Computed values

At the G0W0@r2SCAN + r2SCAN+rVV10 relaxation energies level, Bi on Mo's site in 3R-MoS2 (space group R3m) (remark: spin-orbit coupling matters here, and is left out; a charge may not be stable; not converged with the cell's size; not checked against measurements) shows a transition level above valence band (-1/-2) of 1.13 eV.
At the hybrid DFT (HSE06) level, F at the Se position in ordered Mg0.25Zn0.75Se (space group P-43m) (ordered structure, atoms exchanged with the bulk elements) (remark: not checked against measurements) shows a formation energy with Fermi level in mid gap of -1.85 eV, a most stable charge with Fermi level in mid gap of 1 e, a formation energy with Fermi level at valence band top (charge +1) of -3.17 eV and a formation energy with Fermi level at valence band top (charge -1) of 1.44 eV.
At the RPBE//rev-vdW-DF2 level, AlH3(N(CH3)3) adsorbed on Rh(111) precovered with 1.3 hfac per nm² (1.57 nm² cell, hfac: hexafluoroacetylacetonate) (remark: the same calculation in rev-vdW-DF2 missed its lab check on clean surfaces; it may split as it lands) shows an adsorption energy (negative if bound) of -3.28 eV.
At the hybrid DFT (HSE06) level, B at the Ga position adjacent to Li at the Ga position in gallium nitride (charge -1, spin 1/2, about C1 symmetry, nucleus: Ga with 4 N at 1.93 to 2.00 Å, 4.38 Å from the atom with the most spin) (remark: the isotropic part lacks core polarization) shows an isotropic ⁶⁹Ga hyperfine coupling a of 28.3 MHz and an axial ⁶⁹Ga hyperfine coupling b (A∥ = a + 2b) of 6.83 MHz.
According to r2SCAN+rVV10 on rev-vdW-DF2 geometries, an ordered monolayer of the carboxylic acid C11H5F17O2 (R-COOH → RCOO* + H*, R = 1H,1H,2H,2H-perfluorodecyl, H* on a surface anion) on bare monoclinic ZrO2(001) (1.86 molecules per nm², 1 per cell) (remark: this kind of calculation missed its lab check; such changes were mostly too negative; the surface may rebuild to a lower form; includes a rearrangement of the surface) has a change in work function on coating (the step in the vacuum level, with no band bending) of -0.48 eV.
According to r2SCAN+rVV10, a free-standing (101) film of 8 cation layers cut from polar orthorhombic (Pca21) HfO2 (polar axis c, at +3% biaxial strain, with 1 × (OH⁻ added on the positive face and H⁺ added on the negative face) per 39 Å² cell) (remark: not checked against measurements; the bare film is only metastable; sensitive to the arrangement of H) has a change in ionisation energy from the bare film (from the bulk band edge, mean of both faces) of 0.17 eV.
At the optB88-vdW//rev-vdW-DF2 level, *CH3OH → *CH3O + *H on the Si/Ti-terminated Ti5Si3(0001) facet (remark: not checked against measurements; the program warned about an electronic state) shows a reaction energy (each species adsorbed separately) of -2.93 eV.
At the r2SCAN+rVV10 level, a vacuum-separated Hf0.5Zr0.5O2 (101) slab containing 8 cation planes and constructed from the non-centrosymmetric orthorhombic structure (space group Pca2_1) (1:1 replacement of O with NH on both faces, 1 per face per 37 Å² cell, Hf and Zr occupying alternate planes, polar along c) (remark: not checked against measurements; includes the effect of the field from its faces' net charge; the bare film is only metastable; it may have no barrier to the lower form; only metastable) shows an energy change from the bare film (per O replaced by NH, taking up NH3 and giving off H2O, negative if favorable) of 0.977 eV.
At the r2SCAN+rVV10//rev-vdW-DF2 level, the surface reaction BH3_ads → BH2_ads + H_ads on Ir(111) with 21.3 × 10¹⁴ cm⁻² of preadsorbed B (cell cross-section 1.03 nm^2) (remark: not checked against measurements; the surface itself rearranges; the layer rearranges into a higher form than its reference, and a lower one may exist; the search may have missed a lower arrangement of the layer) shows a reaction energy (each species adsorbed separately) of -0.83 eV.
According to rev-vdW-DF2 with HSE06 band edges, Rh at the Al position in luzonite-type Ga0.75Al0.25As (ordered structure, atoms exchanged with the bulk elements) (remark: a lower state may be missing; not checked against measurements) has a formation energy with Fermi level in mid gap of 2.21 eV and a most stable charge with Fermi level in mid gap of 0.00 e.
According to HISS, an O vacancy in amorphous In-W oxide (In:W = 5:1) (mean over sites) (remark: a learned potential made the glass; leaves out levels buried in the valence band, so may be too shallow) has a filled Kohn-Sham defect level relative to the conduction band minimum (charge 0) of -2.06 eV.
According to r2SCAN + harmonic transition-state theory, an excess hydrogen atom in a-Ta50C25N25 (avg. over cells, w/o tunneling) (remark: not checked against measurements; the chain of hops may not join up in DFT; a cell of the glass isn't fully settled; the settled glass's own saddles weren't calculated, which makes the barrier unsure; for H in metallic glasses such barriers are mostly above the measured ones; a learned potential made the glass; may be off by several orders of magnitude) has a log10 of the diffusivity in m²/s (25 °C) of -32.8, a log10 of the diffusivity in m²/s (100 °C) of -27.4 and a log10 of the diffusivity in m²/s (400 °C) of -18.0.
At the DFT (PBEsol) level, orthorhombic antipolar ZrO2 (space group No. 61, Pbca) containing aluminum on 6.25% and vanadium on 6.25% of its cation sites (σ = 0, single SQS configuration, Zr28Al2V2O64) (remark: not checked against measurements) shows an energy relative to the monoclinic phase of 60.3 meV per formula unit.
At the r2SCAN+rVV10 level, the system of one Cl atom and a single unsupported 1H-MoS2 sheet without defects (remark: r2SCAN+rVV10 missed the one such barrier measured; bonds of the sheet break open; new bonds form within the sheet; the atom probably desorbs more easily than it passes) shows a barrier to pass through the sheet from where it lands of 7.90 eV.
At the HSE06 on r2SCAN geometries level, a Ga atom (bonded to 5 O at 1.87 to 2.11 Å) in amorphous In-Ga-Zn oxide (In:Ga:Zn = 2:3:1) (defect-free, quenched sample 6) (remark: such values missed their lab check; a learned potential made the glass) shows a quadrupole coupling C_Q of ⁷¹Ga of -14.2 MHz.
According to DFT (r2SCAN), interstitial O near the interface of amorphous Al2O3 on amorphous InGaZn4O7 (5.1 Å into the amorphous Al2O3 from interface 1, bonded to 3 Al at charge 0, bonded to 3 Al at charge -2, Fermi level at the VBM of amorphous InGaZn4O7, against O2 molecules) (remark: one site in one model; the defect moves or rebonds away from this site; not checked against measurements) has a formation energy (charge 0) of 1.16 eV and a formation energy (charge -1) of 1.88 eV.
At the PBEsol on r2SCAN geometries level, an Ga atom inserted into amorphous Al3O3N (electron chemical potential at midgap) (remark: not checked against measurements; a learned potential made the glass) shows a most stable charge state of 1 e.
According to HISS, Al at the Si position adjacent to an O vacancy in low quartz (silica) (total spin moment of 0 μB in the +1 charge state and 1 μB in the 0 charge state, with a metastable structure in the 0 charge state) (remark: one charge is never the lowest (negative U); one vibration describes it poorly; from an extrapolated curve; such barriers missed their lab check, and real ones can be far lower) has a classical capture barrier from the configuration-coordinate curves (electron capture at charge +1) of 0.01 eV and a Marcus capture barrier (electron capture at charge +1) of 0.02 eV.
At the ωB97M-V/SMD//B3LYP-D4 level, the aqueous cleavage of the Si-F bond of Si(SiH3)3-F (a cluster model of silicon after a halogen's etch) by HO2⁻ (keeping its O-O bond) (3 additional explicit water molecules, 1 M etchant, associative mechanism) (remark: this method missed its lab check; the change with temperature is unreliable; another of the molecules may react from a side branch more easily) shows a Gibbs energy barrier at 80 °C (largest rise from the reactants or any minimum reached first) of 42.1 kJ/mol.
At the HSE06 on r2SCAN geometries level, an O atom (bonded to 1 In and 2 Ga; 2.98 Å from the defect) at an O vacancy holding two H (charge 0; as two H on metals; the missing O was bonded to 1 In and 2 Ga; nearest metals Ga at 2.0 Å, In at 2.0 Å, Ga at 2.4 Å, Ga at 3.0 Å and Ga at 3.2 Å) in non-crystalline In-Ga oxide of metal composition In:Ga = 1:5 (remark: such values missed their lab check; a learned potential made the glass) shows a quadrupole coupling C_Q of ¹⁷O of 5.31 MHz.
At the r2SCAN ΔSCF level, the O atom (of those within 4 Å) whose 1s level changes most at an O vacancy holding one H (charge -1; with two electrons trapped on metals) in amorphous In-Ga-Zn-O (In:Ga:Zn = 2:1:2) (remark: not checked against measurements; a learned potential made the glass; without the cell's charged background, about 0.2 eV higher per unit of positive charge; most sites may ionize in a larger cell; some sites aren't minima in HSE06; some sites include a lasting rearrangement of the glass; most sites are probably less stable than at charge +1) shows a core-level O 1s binding-energy shift (relative to its element's mean in the defect-free film, mean over the 3 sites where it's bonded to 1 In and 3 Zn) of -0.53 eV.
According to PBEsol on rescaled r2SCAN geometries, the F-O pair (F off-centre on a vacant Si site and O off-centre on a vacant Ni site) in nickel monosilicide (space group Pnma) (MnP-type structure, 96-site supercell) (remark: not checked against measurements; may include binding to the vacancies beside the guests; the two sharing one site, which wasn't tried, may be lower; the interaction reaches far, so further shells and periodic images may matter; only an order of magnitude, with no vibrational entropy) has a log10 of the equilibrium pairing constant (the pairs' concentration over the product of the lone atoms', all per host atom, in dilute solution at 100 °C) of 13.3 and a log10 of the equilibrium pairing constant (the pairs' concentration over the product of the lone atoms', all per host atom, in dilute solution at 400 °C) of 7.5.
At the DD-r2SCAN level, N at the O position adjacent to N at the O position in rhombohedral lanthanum aluminate (ground-state configuration in each charge state) (remark: rough, as the host's stress is far from linear; not checked against measurements) shows a relaxation volume (charge +3, Fermi level at the valence band top) of 14.4 Å³ and a relaxation volume (charge +3, Fermi level at the conduction band bottom) of 10.4 Å³.
According to r2SCAN+rVV10, the reaction Y* + 3 F* + pyridine(g) → Y vacancy + YF3(py)(g) (py = pyridine) at a top Y atom (originally bonded to 3 O and 3 F) on fluorinated (111) facet of bixbyite Y2O3 carrying 3.1 F per square nanometre (1.94 nm^2 surface supercell) (remark: not checked against measurements) has an overall reaction energy per atom removed of 7.26 eV.